crystal & space group & case & functional & remark & result \\
\hline
Nb2N & P-31m & interstitial W & optB86b-vdW on r2SCAN geometries & not checked against measurements & E$_{sol}$(W) vs. bulk W 6.46 eV \\
GaN(0001) with H$_2$O adsorbed on a quarter of the first-layer Ga atoms and OH on all the others & - & C atom (in C2H5Zn; bonded to 3 H and C) of the adsorbed product of the step O-H* + ZnEt2 → O-ZnEt* + C2H6, coverage 0.95 × 10¹⁴ cm⁻² & HSE06 ΔSCF on r2SCAN+rVV10 geometries & not checked against measurements; the slab has an unscreened polarization field; the surface is metastable, as it has a lower form; the product may have lower forms & C 1s core-level shift (CLS) relative to C bonded to 3 H and C in gas-phase ZnEt2 -1.28 eV \\
glassy Ga$_2$O$_3$ & - & O atom (bonded to 4 Ga; 3.47 Å from the defect) at an O vacancy (charge 0; the missing O was bonded to 3 Ga; nearest metals Ga at 1.4 Å, Ga at 1.8 Å, Ga at 2.2 Å, Ga at 2.8 Å and Ga at 3.0 Å) & LAK on r2SCAN geometries & such values missed their lab check; a learned potential made the glass & ¹⁷O quadrupole coupling constant (C_Q) 2.27 MHz \\
glassy InGaZnO$_4$ & - & O atom (neighbours Zn at 1.96 Å (which has 5 O), In at 2.12 Å (4 O), In at 2.16 Å (5 O), In at 2.36 Å (7 O); 3.14 Å from the defect) at an O vacancy holding one H (charge 0; as H on metal; the missing O was bonded to 2 In and 1 Zn; nearest metals In at 2.0 Å, In at 2.0 Å, Zn at 2.2 Å, Ga at 2.9 Å and Ga at 3.0 Å) & HSE06 on r2SCAN geometries & not checked against measurements; a learned potential made the glass; it may ionize in a larger cell; this form is never the stable one in HSE06 & ¹⁷O Fermi contact term -79.0 MHz; smallest-magnitude principal value of the ¹⁷O hyperfine tensor -67.0 MHz; intermediate-magnitude ¹⁷O A-tensor principal component -67.0 MHz; oxygen-17 principal hyperfine parameter A of largest magnitude -103 MHz \\
ferroelectric orthorhombic hafnium oxide & - & silicon-magnesium pair (Si$_\text{Hf}$–Mg$_\text{Hf}$), charge -1, spin 1/2, about C1 symmetry, nucleus: Si with 6 O at 1.75 to 1.89 Å, part of the defect, 1.75 Å from the atom with the most spin & r2SCAN on HSE06 geometries & this charge is never the stable one; the electron may be partly the host's own & integrated spin magnetization in the atom's Voronoi volume -0.013 electrons \\
reaction Rh(EtCp)(chd)* → Rh(chd)* + (EtCp)* on Rh(111) precovered with 5.7 NH per nm² & - & 1.57 nm² cell, chd: 1,3-cyclohexadiene & rev-vdW-DF2 & this method missed its lab check on clean surfaces' barriers; the clean surface's value is doubtful; DFT didn't follow the whole path; it binds differently on the clean surface & transition-state destabilisation relative to the clean surface, both energies referenced to the gas (positive = less stable) 2.16 eV \\
diamond (carbon) & - & substitutional osmium atom (Os$_\text{C}$), charge -1, spin 1/2, about C3v symmetry, nucleus: C with 3 C at 1.49 to 1.52 Å and 1 Os at 1.85 Å, 1.85 Å from the atom with the most spin, mean of 3 alike & r2SCAN on HSE06 geometries & - & integrated spin magnetization in the atom's Voronoi volume 0.030 electrons \\
adsorbate-free (0001) surface of the α polymorph of Al$_2$O$_3$ & - & band of the Hf-Cl stretch of Cl bonded to Hf (mixed with the motion of the slab's own bonds; 2 modes per cell) at the reacting site before the step HfCl3* → HfCl2* + Cl* (earlier: HfCl4 dissociates at its bond to Cl), computational cell 1.4 nm² in area & rev-vdW-DF2 & not checked against measurements; other bonds also changed, which the equation doesn't show; less sure, as it couples to atoms that were held & IR intensity per cell from the dynamic dipole normal to the surface 26 km/mol \\